DFT results

HfTiAg (space group I4mm) / PBEsol / bulk modulus 125 GPa
LiMnN (space group Pmn2$_{1}$) / SevenNet-0 (machine-learned potential) (remark: doubtful: it relaxed to a cell whose proportions differ from the given one's by over 8%) / bulk modulus 96 GPa
SnSi$_{3}$Te$_{8}$ (space group C2) / MACE-MPA-0 (machine-learned potential) / bulk modulus 13 GPa
calcium metatantalate (space group P4/mmm), on the lattice of SrTa2O6 / r2SCAN / bulk modulus 200 GPa
FePd3Ni4 (space group I4/mmm) / EAM (force field) / bulk modulus 149 GPa
Y$_{3}$Ni$_{2}$Au$_{3}$ (space group P-62m) / MACE-MPA-0 (machine-learned potential) / bulk modulus 90 GPa
HfCo$_{2}$Ga (space group P4$_{2}$/mmc) / PET-OMat-S (machine-learned potential) / bulk modulus 150 GPa
Ti$_{2}$CdBr$_{4}$ (space group C2/m) / PBEsol / bulk modulus 16 GPa